Calculated properties

When natrochalcite-type Cu2RbH3Se2O10 is calculated with r²SCAN+U, the number of 4p electrons per rubidium atom in filled states is 6.0, the normalized first moment of the occupied Rb 4p projected density of states about the VBM is -7.93 eV, the number of 3d electrons per copper atom in filled states is 9.2, the normalized first moment of the occupied Cu 3d projected density of states about the VBM is -3.22 eV, the number of 1s electrons per hydrogen atom in filled states is 0.3 and the normalized first moment of the occupied H 1s projected density of states about the VBM is -6.99 eV.
We ran r²SCAN+rVV10 shifted to the HSE06 gap on CH10AlFN2O6P2 (Cmcm) and found that its photon energy hν at the 1 per micron onset of direct absorption is 7.69 eV, its theoretical excess of the optical onset over the energy gap is 0.35 eV, its photon energy hν at the 10 per micron onset of direct absorption is 8.66 eV, its direct optical absorption coefficient α at λ = 589 nm is 0.00 per μm and its η_max of an ideal 0.5 μm thick solar cell (direct transitions only) is 0.0 %.
We ran DFT-r2SCAN on RhMgAsO6 (P-31c) and found that its net magnetic moment μ is 0.00 μB/atom.
We ran r²SCAN+U on Ni2InSnO6 (R3) and found that its mean atomic volume is 10.9 A^3/atom.